formula, case, functional, remark, stable charge with the Fermi level at the VBM of GaN [e], stable charge with the Fermi level at the CBM of GaN [e]
O vacancy near the SiO2/polar-GaN interfaces, "2.5 Å into the amorphous SiO2 from interface 1, the Ga face, (0001), of GaN against SiO2, at a site bonded to 2 Si", r2SCAN, one site in one model; shallow levels aren't counted; a lower state of another sort isn't counted; the defect moves or rebonds away from this site; a charge may be bound only by the small cell, 2, 0.00